Computed values

Q: What does DFT-PBEsol give for NiCoCaP2 in I-4m2 (+2.4% uniaxial strain parallel to [001])?
A: The magnetic moment is 0.17 μB/atom.

Task: estimate the DFT-PBE result for Pt6FeMn in P4/mmm.
Answer: magnetic moment 1.11 μB/atom

Task: estimate the DFT-PBEsol result for L10 PdMn in P4/mmm ([100], [001] shear strain component = +5.4%).
Answer: magnetic moment 0.00 μB/atom

Q: What does TPSS give for NbTiCrN3 in P-3m1 (P-3m1-ordered, unlike-pair fraction 33%)?
A: The magnetic moment is 0.38 μB/atom.